Calculated properties

We ran RPBE on PtNiGeSi (space group P21/m) and found that its D(E) averaged from about 0.2 eV below to about 0.2 eV above EF is 0.369 states/eV per atom.